Q: What does PBEsol give for Ca2Cr2O5 (space group No. 123) (remark: not the ground state)?
A: The bulk modulus is 136 GPa.

Q: What does PET-OMat-S (machine-learned potential) give for AlGa3N4 (space group Pmm2)?
A: The bulk modulus is 173 GPa.